{"formula": "RhZnAgF6", "sg": "P-31c", "case": "electrons", "xc": "HSE06+SOC", "remark": "The electrons are so heavy that they may hop rather than move in bands, which the calculation assumes", "Seebeck coefficient at 300 K and a carrier concentration of 1e+18 cm⁻³ [μV K⁻¹]": -779, "Seebeck coefficient at 300 K and a carrier concentration of 1e+19 cm⁻³ [μV K⁻¹]": -581, "Seebeck coefficient at 300 K and a carrier concentration of 1e+20 cm⁻³ [μV K⁻¹]": -383, "Seebeck coefficient at 300 K and a carrier concentration of 1e+21 cm⁻³ [μV K⁻¹]": -187}
{"formula": "AgAlP2S6", "sg": "C2", "xc": "r2SCAN+rVV10 and r2SCAN", "average LO phonon energy [meV]": 34}
{"formula": "Ge8Se7S", "sg": "P-1", "case": "holes", "xc": "r2SCAN+SOC", "remark": "The undoped crystal's own electrons and holes change the coefficient by 10 μV/K or more up to 10¹⁸ per cm³ at 900 K, and the second set's often at heavier doping and lower temperature too. Those values hang on the gap, and on giving electrons and holes the same relaxation time. r2SCAN usually makes a gap too narrow. HSE06 gives these bands a gap of 1.39 eV", "Seebeck coefficient at 300 K and a carrier concentration of 1e+18 cm⁻³ [μV K⁻¹]": 531, "Seebeck coefficient at 300 K and a carrier concentration of 1e+19 cm⁻³ [μV K⁻¹]": 335, "Seebeck coefficient at 300 K and a carrier concentration of 1e+20 cm⁻³ [μV K⁻¹]": 161, "Seebeck coefficient at 300 K and a carrier concentration of 1e+21 cm⁻³ [μV K⁻¹]": 41}
{"formula": "sudovikovite (platinum diselenide)", "case": "Se 3d core level, reference: 2H-NbSe2, in space group 194", "xc": "DFT (r2SCAN)", "BE relative to E_F [eV]": 54.36, "core-level shift (CLS) [eV]": 1.26, "initial-state BE shift [eV]": 1.41, "BE shift due to core-hole screening [eV]": -0.15}
{"formula": "MgSb4Te7", "sg": "P-3m1", "xc": "r2SCAN and r2SCAN+rVV10", "static k value": 104.0}
{"formula": "FeMnTaGe", "sg": "F-43m", "xc": "hybrid DFT (HSE06)", "ε_inf": 20.5, "refr. index": 4.52, "optical birefringence": 0.000, "below-gap reflectance": 0.407, "high-frequency polarizability α_∞ [Å³ per formula unit]": 10.5}
{"formula": "Ti8GeSi7", "sg": "P-1", "case": "Ti 2p core level, reference: titanium, in space group 194", "xc": "DFT (r2SCAN)", "BE relative to E_F [eV]": 453.95, "core-level shift (CLS) [eV]": 0.15, "initial-state BE shift [eV]": 0.06, "BE shift due to core-hole screening [eV]": 0.09}
{"formula": "barium zirconium borate", "sg": "R-3c", "case": "electrons", "xc": "HSE06+SOC", "maximum power factor per unit relaxation time (PF/τ) at 300 K [×10¹⁰ W/(m K² s)]": 5.1, "maximum power factor per unit relaxation time (PF/τ) at 600 K [×10¹⁰ W/(m K² s)]": 13, "maximum power factor per unit relaxation time (PF/τ) at 900 K [×10¹⁰ W/(m K² s)]": 19}
{"formula": "NaInW2O8", "sg": "P2/c", "case": "at 300 K", "xc": "DFT (r2SCAN)", "cubic anharmonic force as a percentage of the harmonic force at classical thermal displacements": 13, "4ph percentage of the scattering rate of heat-carrying modes": 4, "100 × κ_C/(κ_P + κ_C)": 11}
{"formula": "RbMnF4·H2O", "sg": "C2/c", "xc": "r2SCAN+U and HSE06", "strongest infrared line wavenumber [cm-1]": 3586, "absolute infrared intensity of the most intense band [km/mol]": 1206, "combined IR intensity of all vibrational modes [km/mol]": 4078, "highest infrared-active longitudinal optical mode frequency [cm-1]": 3621}
{"formula": "SnInAgSe4", "sg": "I-4", "xc": "r2SCAN+rVV10", "specific heat c_v at 298 K [kJ/(kg K)]": 0.255}
{"formula": "BiTeS", "sg": "C2/m", "case": "electrons", "xc": "r2SCAN+SOC", "remark": "The undoped crystal's own electrons and holes change the coefficient by 10 μV/K or more up to 10²⁰ per cm³ at 300 K, up to 10²⁰ at 600 K and up to 10²⁰ at 900 K, and the second set's often at heavier doping and lower temperature too. Those values hang on the overlap, and on giving electrons and holes the same relaxation time. r2SCAN can close a real gap. HSE06 gives these bands no gap", "maximum power factor per unit relaxation time (PF/τ) at 300 K [×10¹⁰ W/(m K² s)]": 34, "maximum power factor per unit relaxation time (PF/τ) at 600 K [×10¹⁰ W/(m K² s)]": 66, "maximum power factor per unit relaxation time (PF/τ) at 900 K [×10¹⁰ W/(m K² s)]": 79}
{"formula": "AlFe8", "sg": "I4/mmm", "xc": "DFT-PBEsol", "electronic mean free path λ at T = 300 K weighted by contribution to the current [nm]": 6.7, "spin polarisation of the current towards the majority spin [%]": 60}
{"formula": "CoLa2GeO6", "sg": "P2_1/c", "case": "evaluated at temperature T = 300 K", "xc": "r2SCAN+U", "median free path of the heat carriers [nm]": 41, "median group speed of heat-conducting phonon modes [km s⁻¹]": 3.0, "median τ_ph (heat carriers) [ps]": 12}
{"formula": "SnGeTe2", "sg": "R3m", "case": "electrons", "xc": "HSE06+SOC", "maximum S²σ/τ at 300 K for abs(S) ≥ 100 μV/K [×10¹⁰ W/(m K² s)]": 21}
{"formula": "2H delafossite copper indium oxide", "case": "evaluated at temperature T = 300 K", "xc": "DFT (r2SCAN)", "cubic anharmonic force as a percentage of the harmonic force at classical thermal displacements": 19, "4ph percentage of the scattering rate of heat-carrying modes": 8, "100 × κ_C/(κ_P + κ_C)": 1}